Computed values

compound, space group, system, method, result
MoO₃ (molybdenum trioxide), -, "sheet, in-plane strain: +1.5%, biaxial", PBEsol, conduction-band effective mass 0.77 m₀
calcite LuBO3, R-3c, -, PBEsol, calculated minimum vertical band gap 5.357 eV